First-principles data

| Formula | Symmetry | System | lab value | Theory | Result |
|---|---|---|---|---|---|
| tetragonal CuRu₂Ti₃ | P4/mmm | - | - | r²SCAN | cell length a 3.065 angstrom; lattice constant c 9.178 angstrom |
| orthorhombic Y₄As₃Te | Pmmm | - | - | r²SCAN | cell length a 4.161 angstrom; b 5.919 angstrom; lattice constant c 8.383 angstrom |
| trigonal Ga₂TaTi₃C₂ | P3m1 | Si substitutional on C (next to 6 Ti), substitution level 1/8 | - | r²SCAN | cell length a 3.121 angstrom; lattice constant c 13.42 angstrom; doped-site bond distance d_avg, averaged over the 6 nearest neighbours 2.313 angstrom; volume change per atom 3.216 % |
| L21 InNi₂Sc | - | Ta substitutional on Sc, substitution level 1/8 | - | r²SCAN | cell length a 6.213 angstrom; doped-site bond distance d_avg, averaged over the 8 nearest neighbours 2.586 angstrom; volume change per atom -0.453 % |
| orthorhombic CuPd₂Zr | Pmmn | Ta substitutional on Zr, substitution level 1/8 | - | r²SCAN | cell length a 4.587 angstrom; b 5.551 angstrom; lattice constant c 4.841 angstrom; doped-site bond distance d_avg, averaged over the 12 nearest neighbours 2.759 angstrom; volume change per atom -0.847 % |
| orthorhombic Ni₃Co₃Cr₂ | Pmmm | - | - | r²SCAN | cell length a 3.482 angstrom; b 3.503 angstrom; lattice constant c 7.205 angstrom |
| tetragonal In₂Zr₄N | I4₁/amd | Ta substitutional on Zr (14-fold site), substitution level 1/16 | - | r²SCAN | cell length a 4.380 angstrom; lattice constant c 28.30 angstrom; doped-site bond distance d_avg, averaged over the 2 nearest neighbours 2.114 angstrom; volume change per atom -0.846 % |
| rhombohedral In₃Te₄ | R3̄m | - | a = 4.27, c = 40.9 Å (hR7) | r2SCAN+rVV10 | cell length a 4.271 angstrom; lattice constant c 41.22 angstrom |
| trigonal AlCo₂Si₂ | P3̄m1 | Na substitutional on Si, 16.7% Na-doped | - | r²SCAN | cell length a 3.962 angstrom; lattice constant c 4.675 angstrom; doped-site bond distance d_avg, averaged over the 11 nearest neighbours 2.695 angstrom; volume change per atom 5.615 % |
| monoclinic ordered YSi₁.₅Ge₁.₅ | C2/m | - | - | r²SCAN | cell length a 21.06 angstrom; b 3.926 angstrom; lattice constant c 7.680 angstrom; volumetric mass density 5.019 g cm⁻³; mean nearest-neighbour (NN) spacing 2.536 angstrom; β (conventional cell) 90.03 degrees |
| cubic AlMoSr₂O₆ | Fm3̄m | - | - | r²SCAN | cell length a 7.735 angstrom |
| Zr2Ta2WC5 | C2/m | O substituting for C (next to 3 Ta and 3 Zr), 1 in 15 | - | r²SCAN | cell length a 5.557 angstrom; b 3.208 angstrom; lattice constant c 13.18 angstrom; doped-site bond distance d_avg, averaged over the 6 nearest neighbours 2.397 angstrom; volume change per atom 0.203 % |
| orthorhombic Cu₂PdLa₅ | Fmmm | Au substitutional on Pd, substitution level 1/4 | - | PBEsol | cell length a 10.31 angstrom; b 10.33 angstrom; lattice constant c 15.70 angstrom; doped-site bond distance d_avg, averaged over the 8 nearest neighbours 3.188 angstrom; volume change per atom 0.607 % |
| monoclinic SnPbLi₂S₂Se₂ | P2 | - | - | PBEsol | cell length a 6.809 angstrom; b 6.840 angstrom; lattice constant c 7.940 angstrom; volumetric mass density 5.046 g cm⁻³; mean nearest-neighbour (NN) spacing 2.516 angstrom; β (conventional cell) 90.02 degrees |
| full-Heusler SnNi₂Hf | - | Nb substitutional on Hf, substitution level 1/8 | - | r²SCAN | cell length a 6.218 angstrom; doped-site bond distance d_avg, averaged over the 8 nearest neighbours 2.636 angstrom; volume change per atom -0.460 % |
| trigonal BiNa₃ | P3̄c1 | Ge substitutional on Bi, substitution level 1/6 | - | r²SCAN | cell length a 9.340 angstrom; lattice constant c 9.619 angstrom; doped-site bond distance d_avg, averaged over the 11 nearest neighbours 3.307 angstrom; volume change per atom -1.690 % |
| triclinic ordered Ga₀.₇₅Al₀.₂₅P₀.₈₇₅Sb₀.₁₂₅ | P1 | Zn substitutional on Al (next to 2 P and 2 Sb), substitution level 1/4 | - | r²SCAN | cell length a 3.865 angstrom; b 8.801 angstrom; lattice constant c 10.39 angstrom; doped-site bond distance d_avg, averaged over the 4 nearest neighbours 2.460 angstrom; volume change per atom -0.620 % |
| Ga6AlAs4Sb3 | Cm | - | - | r²SCAN | cell length a 7.195 angstrom; b 4.154 angstrom; lattice constant c 23.87 angstrom |
| monoclinic ordered MoSe₁.₅Te₀.₅ | P2/m | - | - | HSE06+D3 | cell length a 5.735 angstrom; b 3.318 angstrom; lattice constant c 13.43 angstrom; volumetric mass density 7.231 g cm⁻³; mean nearest-neighbour (NN) spacing 2.536 angstrom; β (conventional cell) 90.92 degrees |
| Pt7PdGe3Si5 | Pm | - | - | r²SCAN | cell length a 8.297 angstrom; b 3.617 angstrom; lattice constant c 8.312 angstrom |
| tetragonal CdAs₂ | I4₁22 | Ir substitutional on Cd, substitution level 1/8 | - | r²SCAN | cell length a 8.018 angstrom; lattice constant c 4.618 angstrom; doped-site bond distance d_avg, averaged over the 4 nearest neighbours 2.432 angstrom; volume change per atom -2.713 % |
| Mg2GaAl3O8 | R3m | P substituting for O (next to 3 Al and 1 Mg), 1 in 32 | - | r²SCAN | cell length a 5.766 angstrom; lattice constant c 14.36 angstrom; doped-site bond distance d_avg, averaged over the 4 nearest neighbours 2.350 angstrom; volume change per atom 2.952 % |
| orthorhombic WV₁₅ | Cmmm | - | - | r²SCAN | cell length a 5.980 angstrom; b 8.499 angstrom; lattice constant c 8.452 angstrom |
| La3S4 | I-43d | - | a = 8.748 Å (Th3P4 type) | r²SCAN | cell length a 8.759 angstrom |
| Ag3Cu2Al2 | R3m | - | - | r²SCAN | cell length a 2.830 angstrom; lattice constant c 45.89 angstrom; volumetric mass density 7.901 g cm⁻³; mean nearest-neighbour (NN) spacing 2.679 angstrom; shortest nearest-neighbor distance 2.540 angstrom |
| monoclinic In₃Sr₇O₂ | P2/m | Zn substitutional on In (next to 2 In and 10 Sr), substitution level 1/6 | - | r²SCAN | cell length a 5.186 angstrom; b 5.161 angstrom; lattice constant c 13.06 angstrom; doped-site bond distance d_avg, averaged over the 12 nearest neighbours 3.601 angstrom; volume change per atom -0.270 % |
| cubic PtV₇ | Im3̄m | Ni substitutional on Pt, substitution level 1/4 | - | r²SCAN | cell length a 5.955 angstrom; doped-site bond distance d_avg, averaged over the 8 nearest neighbours 2.534 angstrom; volume change per atom -1.033 % |
| KNa2CrO4 | I-42m | Rb substituting for K, 1 in 4 | - | r²SCAN | cell length a 5.751 angstrom; lattice constant c 7.224 angstrom; doped-site bond distance d_avg, averaged over the 8 nearest neighbours 2.980 angstrom; volume change per atom 1.473 % |
| monoclinic Pb₂Sc | P2₁/m | - | - | PBEsol | cell length a 4.334 angstrom; b 4.425 angstrom; lattice constant c 8.212 angstrom; volumetric mass density 10.05 g cm⁻³; mean nearest-neighbour (NN) spacing 3.110 angstrom; mean Pb–neighbor distance (8 nearest neighbors) 3.195 angstrom |
| TiAl3-type Pd₃Ta | - | - | a = 3.88, c = 7.978 Å (D022) | r²SCAN | cell length a 3.895 angstrom; lattice constant c 8.004 angstrom |
| rhombohedral ordered TiNiGe₀.₅Si₀.₅ | R3m | Pt substitutional on Ni (next to 1 Ge, 3 Si and 4 Ti), substitution level 1/8 | - | r²SCAN | cell length a 3.976 angstrom; lattice constant c 19.50 angstrom; doped-site bond distance d_avg, averaged over the 8 nearest neighbours 2.509 angstrom; volume change per atom 2.440 % |
| monoclinic SnAg₅Se₆ | C2/m | - | - | r²SCAN | cell length a 6.930 angstrom; b 11.69 angstrom; lattice constant c 6.892 angstrom |